Simulation summary

PBEsol run on Si: the Si(001) surface with 1 Cl, 3 Ge and 2 Si added, structure e6d4f8 finished: total energy change from the initial state = -0.40 eV